bare Ni(111) substrate, ordered monolayer of the carboxylic acid C13H23F3O2 (R-COOH → RCOO* + ½ H2, R = 12,12,12-trifluorododecyl), 1-molecule cell, 4.81 molecules/nm² / rev-vdW-DF2 (remark: not checked against measurements) / energy of reaction per attached molecule starting from the unfunctionalised substrate and the gas (negative if downhill): -1.76 eV / area-normalised energy of reaction between the uncoated substrate and the vapour (negative when exothermic): -8.5 eV/nm² / substrate workfunction (WF) before SAM deposition: 5.36 eV
GaAs (gallium(III) arsenide), P_{As}, neutral charge state / PBEsol (partly with r2SCAN force constants) + T-matrix (remark: not checked against measurements) / lowest resonance frequency in phonon scattering from the phase shifts, including broad resonances: 3.2 THz
TiSi2 (titanium disilicide) (No. 63), vacancy-assisted Fe migration, Ti-site substitution plus Ti vacancy, a < c < b cell convention / optB86b-vdW on r2SCAN geometries / Fe magnetic moment at the saddle point: 0 Bohr magnetons
a-In–Ga–Zn–O with cation ratio In:Ga:Zn = 1:3:2, O atom (neighbours Ga at 1.82 Å (which has 4 O), Ga at 1.88 Å (4 O), Zn at 1.96 Å (3 O); 2.97 Å from the defect) at an O vacancy (charge 0; the missing O was bonded to 1 In and 2 Zn; nearest metals Zn at 1.8 Å, In at 1.8 Å, Zn at 1.8 Å, In at 3.4 Å and In at 3.4 Å) / LAK on r2SCAN geometries (remark: such values missed their lab check; a learned potential made the glass) / NQCC C_Q for ¹⁷O: 5.72 MHz / asymmetry parameter of the nuclear quadrupole interaction: 0.35
GaAl3P4 (No. 215), Ba_{Ga}, ordered alloy / r2SCAN with HSE06 band edges (remark: such peaks were too low in GaN; this method missed its lab check on levels) / PL peak position for radiative electron capture by the 0 charge state: 0.93 eV
Al vacancy near the interface of SiO2 on polar Al0.25Ga0.75N surfaces, in Al0.25Ga0.75N, 3.9 Å from interface 2 (Al0.25Ga0.75N (000-1), N face, against SiO2), 4 N neighbours / r2SCAN (remark: one site in one model; shallow levels aren't counted; the defect moves or rebonds away from this site) / thermodynamically stable charge state for EF at the Al0.25Ga0.75N valence band maximum: 3 e / most stable defect charge when the Fermi energy is at the bottom of the Al0.25Ga0.75N conduction band: -3 e
surface-hydroxylated m-HfO2(-111) (2.3 OH_t and 2.3 OH_br per nm²), C atom (in C5CrO5; bonded to O and Cr; C-O 1.15 Å, C-Cr 1.84 Å) of the adsorbed product of the step Cr(CO)6 → Cr(CO)5* + CO, adsorption density 0.76 nm⁻² / r2SCAN ΔSCF on r2SCAN+rVV10 geometries (remark: not checked against measurements; the product may have lower forms; less sure, as electrons probably drifted into a level that the hole pulls down) / ΔBE(C 1s) vs. C bonded to O and Cr in Cr(CO)6(g): -1.76 eV / final-state (core-hole screening) contribution to ΔEB(C 1s), ref. C bonded to O and Cr in gaseous Cr(CO)6: -1.03 eV
reaction of aqueous HF2⁻ and NH4⁺ with SiH2(SiH3)-H that breaks its Si-H bond (a cluster representing silicon), associative reaction path, 1 M etchant as a preformed complex, 3 added explicit waters / ωB97M-V/C-PCM//B3LYP-D4 (remark: this method missed its lab check) / maximum Gibbs energy rise from the reactants or any minimum to a later transition state at 25 °C: 78.6 kJ mol⁻¹ / log10 k (Eyring, per bond, k in s⁻¹, 25 °C, 1 M preassociated etchant): -1.0
interstitial hydrogen in amorphous tin zinc oxide (Sn:Zn = 1:2) / HSE06 (relaxed in HSE06) (remark: a learned potential made the glass; not checked against measurements; in r2SCAN it would probably ionise first at some sites) / lowest single-hop barrier, standard deviation over sites (q = -1, H moves among the metals): 0.37 eV
bare bixbyite Y2O3(111) surface, reaction Y* + 3 CH3COOH(g) → Y vacancy holding 3 H + Y(CH3COO)3(g) at a top Y atom (originally bonded to 5 O), 1.94 nm² supercell / rev-vdW-DF2//r2SCAN+rVV10 (remark: r2SCAN+rVV10 missed its lab check on which materials etch) / ΔE_overall per atom removed: -0.90 eV
isolated Os adatom on Cu(100) / r2SCAN+rVV10 / shortest distance to an Cu atom at the transition state of the lowest-barrier hop: 2.33 angstrom / perpendicular height at the transition state for the most favourable hop, referenced to the clean surface's highest atom: 1.73 angstrom / Bader charge in the transition state (TS) of the easiest hop: -0.16 e / adatom spin moment magnitude (Hirshfeld) at the lowest-barrier hopping saddle point: 2.73 Bohr magnetons
SiClOC(CH3)(CHC(CH3)(O))* → SiOC(CH3)(CHC(CH3)(O))* + Cl* on Sc/Si-terminated ScSi(010) (axes c < a < b) / harmonic transition-state theory on r2SCAN+rVV10//rev-vdW-DF2 (remark: the same calculation in rev-vdW-DF2 missed its lab check on barriers) / log10 k_fwd (s⁻¹) at 200 °C: 12.4 / log10 k_fwd (s⁻¹) at 300 °C: 12.5 / log10 k_fwd (s⁻¹) at 400 °C: 12.6 / log10 of the site-normalized backward rate constant in s⁻¹ at unit coverages, 300 °C: 4.1
Si3H8 adsorbed on Si-terminated TaSi2(10-12) precovered with 7.9 Br per nm², 1.53 nm² cell / rev-vdW-DF2 (remark: this method missed its lab check on clean surfaces; the surface itself rearranges; an adsorbed state may be short-lived; it may split as it lands; the layer has a lower arrangement that the search missed; may include a further rebuilding of the surface) / binding energy to the surface (negative if bound): -0.41 eV
gas-phase reaction ZnCpMe → ZnMe + Cp / a collision-limit estimate on PBE0-D3(BJ) (remark: not checked against measurements) / log₁₀ of the upper-bound high-pressure-limit rate coefficient in s⁻¹ at 200 °C: -13.0 / log₁₀ of the upper-bound high-pressure-limit rate coefficient in s⁻¹ at 300 °C: -7.3 / log₁₀ of the upper-bound high-pressure-limit rate coefficient in s⁻¹ at 400 °C: -3.4
decomposition of adsorbed AlH(CH3)2F to adsorbed AlH(CH3)F and adsorbed CH3 on Al/Ru-terminated RuAl(110) / harmonic transition-state theory on RPBE//rev-vdW-DF2 / log10 k_fwd (s⁻¹) at 200 °C: 10.5 / log10 k_fwd (s⁻¹) at 300 °C: 10.9 / log10 k_fwd (s⁻¹) at 400 °C: 11.1 / log10 of the site-normalized backward rate constant in s⁻¹ at unit coverages, 300 °C: 3.3
PtAl2 (platinum dialuminide) (No. 225), Ag_{Pt} / optB86b-vdW on r2SCAN geometries (remark: not checked against measurements) / heat of solution of silver (references: bulk Ag and bulk Pt): 2.51 eV
an N dangling bond (backed by two Si) with added OH near the interface of nitrided SiO2 on Si(001), 2.0 Å into the amorphous SiO2 from interface 2 / HISS (remark: one site in one model; the site was built around H, so may be tight; a lower structure may be missing; not checked against measurements) / binding energy with respect to a gas-phase OH radical, positive when bound, with charge q = 0 before and after: 2.50 eV / Eb (positive = bound) vs. free OH radical, EF = E_VBM of Si: 2.50 eV / energy released on binding a free OH radical, Fermi level at the middle of the Si band gap: 1.84 eV / OH binding energy vs. the free radical, positive when bound, EF at the Si CBM: 1.14 eV
clean monoclinic ZrO2(-111) surface, band of the Zr-O stretch of O bonded to Mo and Zr (mixed with the Mo-O stretch of O bonded to Mo and three Zr; Mo-Cl stretch of Cl bonded to Mo; one mode per cell) at the reacting site after the step MoO2Cl2 → MoO2Cl* + Cl*, 1.3 nm² surface cell / PBEsol (remark: the product may have lower forms) / d_avg of the bonds involved in the stretching mode: 2.295 angstrom
Al(CH3)3 adsorbed on F-precovered Mo(321) with 10.8 F atoms per nm², supercell area of 1.11 nm² / rev-vdW-DF2 (remark: a pose with a barely broken bond is lower; an adsorbed state may be short-lived; it may split as it lands) / net Bader charge of the adsorbate: 0.09 e / work-function difference between the surface with and without the adsorbate: 0.21 eV / maximum harmonic vibrational wavenumber of the adsorbate: 3006 cm⁻¹
IrAl (No. 221), K_{Al} / RPBE on r2SCAN geometries (remark: not checked against measurements; may not be converged with the cell's size) / heat of solution of potassium (references: bulk K and bulk Al): 5.73 eV
Cu2O (dicopper oxide) (No. 224), nearest-neighbor N_{O}–N_{O} pair, most stable configuration of each charge state / HSE06 (remark: the spin is unsure; not checked against measurements) / defect relaxation volume for q = 0: -3.4 Å^3
magnesium cluster (n = 4) on a monolayer MoSe2 support, unreacted adsorbed state / HSE06+D3(BJ)//r2SCAN+rVV10 (remark: the same calculation in r2SCAN+rVV10 missed its lab check; a larger cell may hold a lower, longer shape) / relative energy of the upright or heaped isomer with respect to the flat-lying isomer: 0.24 eV
a shorted capacitor of wurtzite Al0.67Sc0.33N (0001) between Ti-ended TiN(111) electrodes, 8 cation planes thick, ordered alloy with zigzag chains of the rarer cation, rock-salt TiN strained to fit the film, abrupt single-domain model, with 1/3 N removed and 1/3 O added for each outermost cation at its top interface, at the top electrode / LDA on r2SCAN+rVV10 geometries (remark: the same calculation in r2SCAN+rVV10 missed its lab check; the electrode is strained by up to 5.6%; a band edge may be pinned at the Fermi level; includes any change in the interface's bonding) / electron barrier with polarization pointing away from the electrode minus that with it pointing toward the electrode: -0.38 eV
m-HfO2(001) on a-SiO2, added Al atom (bonded to 5 O at 1.81 to 2.06 Å; 1.3 Å into the monoclinic HfO2 from the interface) at an O vacancy with 2 Al in place of 2 Hf beside it (charge 0; 1.3 Å into the monoclinic HfO2 from the interface) in a stack / r2SCAN ΔSCF on HSE06 geometries (remark: atoms' shifts narrowly missed their lab check; one small model of the interface) / core-level Al 2p binding energy (from the valence band maximum of monoclinic HfO2, calibrated to one measured line): 72.97 eV
Mo interstitial embedded within the layer of free-standing monolayer MoSi2N4 / rev-vdW-DF2 (remark: such values missed their lab check) / (2+/1+) double donor level above the valence band: -0.43 eV / (2+/1+) double donor level below the conduction band: 2.20 eV / (+2/+1) transition level referenced to vacuum: -6.01 eV
hexagonal lanthanum(III) oxide, C_{O}, spin magnetic moments of 0 and 1 μB in charge states +4 and +3, respectively, metastable in charge state +4 / HSE06 + one-dimensional multiphonon theory (remark: one charge is never the lowest (negative U); from an extrapolated curve; other routes probably dominate; such values missed their lab check badly, and real capture can be far faster) / σn(T = 300 K) for direct multiphonon capture of an electron at a defect of charge +4: 8.6e-19 cm² / σn(T = 150 K) for direct multiphonon capture of an electron at a defect of charge +4: 1.3e-19 cm² / σn(T = 450 K) for direct multiphonon capture of an electron at a defect of charge +4: 4.8e-18 cm² / electron trapping coefficient at room temperature via direct multiphonon emission, trap charge state +4 prior to capture: 9.9e-12 cm³/s / local Arrhenius activation energy of the electron-capture cross-section σn at about 300 K, trap charge +4 before capture: 0.10 eV
acid dissociation [Cd(C4H5O6)(H2O)6]⁺(aq) ⇌ [Cd(C4H4O6)(H2O)5](aq) + H2O + H⁺(aq), ligand, in any protonation state: L-tartrate / r2SCAN-D4/SMD//B3LYP-D4 with 12 explicit outer waters (remark: the same calculation in ωB97M-V/SMD missed its lab check; the method's mean absolute error on like measurements is 2.6 log units) / dissociation constant (pKa, 25 °C): 1.1
Zr impurity at the hcp-Ru Σ13(31-40)[0001] STGB, energetically preferred site, 0.83 nm² of boundary area per solute atom / r2SCAN / closest Zr-Ru separation at the solute atom: 2.72 angstrom / Bader charge of the zirconium solute: 1.65 e / Voronoi volume of the Zr solute: 16.9 Å^3
monoclinic (P21/c) Hf0.5Zr0.5O2 with Al on 6.25% of cation sites and H on 3.12% of anion sites, fully relaxed, single Hf15Zr15Al2O62H2 SQS / PBEsol (remark: not checked against measurements) / shortest pseudocubic lattice parameter: 5.114 angstrom / intermediate edge length of the pseudocubic cell: 5.156 angstrom / length of the longest pseudocubic cell edge: 5.268 angstrom
2H-MoTe2 (space group P63/mmc) with As replacing 1% of the Te atoms (2.6×10²⁰ cm⁻³), bulk vdW solid, neutral dopant array, undoped-host lattice parameters from r2SCAN+rVV10, site point group 3m / r2SCAN+rVV10 (remark: not checked against measurements) / average As nearest-neighbor distance: 2.537 angstrom / As off-center displacement: 0.22 angstrom / average first-nearest-neighbor (1NN) distance at the host site prior to substitution: 2.722 angstrom
gaseous GeMeF3, name: trifluoro(methyl)germane / G0W0@ωB97X-D3(BJ)//ωB97X-D3(BJ) (remark: not checked against measurements) / negative of the energy of occupied level 8 relative to vacuum, counted from the highest, degenerate levels grouped: 24.4 eV / negative of the energy of occupied level 9 relative to vacuum, counted from the highest, degenerate levels grouped: 36.9 eV
Al(N(CH3)2)3 + F → Al(CH3NCH2)(N(CH3)2)2 + HF in the gas phase / collision theory for hard spheres 5 Å across (remark: not checked against measurements; no saddle was found, and the real rate may be far lower; the pair may be trapped as a complex) / log10 of an upper bound on the high-pressure-limit rate coefficient in cm³ molecule⁻¹ s⁻¹ at 100 °C: -9.3 / log10 of an upper bound on the high-pressure-limit rate coefficient in cm³ molecule⁻¹ s⁻¹ at 200 °C: -9.2 / log10 of an upper bound on the high-pressure-limit rate coefficient in cm³ molecule⁻¹ s⁻¹ at 300 °C: -9.2 / log10 of an upper bound on the high-pressure-limit rate coefficient in cm³ molecule⁻¹ s⁻¹ at 400 °C: -9.1